DFT results

As2 Cs2 Ga2 O1 in C2/m
functional: DFT (PBEsol)
lowest q = 0 optical phonon frequency ν$_{opt}$ (minus sign if imaginary): 50.35 cm^-1